formula & symmetry & theory & remark & electron effective mass m* [m_e] \\
\hline
rhombohedral cadmium bromide & R$\bar{3}$m, no. 166 & r²SCAN+rVV10 & - & 0.28 \\
rhombohedral Sn$_{2}$PtSe$_{6}$ & R$\bar{3}$, no. 148 & HSE06 hybrid DFT & - & 0.76 \\
rhombohedral ordered In$_{0.5}$Ga$_{0.5}$F$_{3}$ & R$\bar{3}$, no. 148 & GAM & - & 0.51 \\
rhombohedral sodium yttrium chloride & R$\bar{3}$, no. 148 & HSE06 hybrid DFT & doubtful & 2.59 \\
trigonal SnBiSe & P3m1, no. 156 & HSE06 hybrid DFT & doubtful: the gap is so narrow that the bands may be inverted & 0.16 \\
monoclinic AgIBr$_{2}$ & C2/m, no. 12 & DFT (PBEsol) & doubtful & 0.35 \\
rhombohedral NbPo$_{2}$H & R3m, no. 160 & r²SCAN+rVV10+SOC & - & 0.43 \\
Rb6TaNbSe6Te2 & Cm & mTASK & - & 2.33 \\